DFT results

compound & symmetry & case & method & result \\
\hline
Sr$_3$CdO$_4$ & Pm-3m, #221 & - & r²SCAN & volume 16.2 Å³/atom \\
AlNbO$_4$ & Cmcm, #63 & at the lattice parameters of AlVO$_4$ & SCAN & calculated smallest direct gap 4.020 eV \\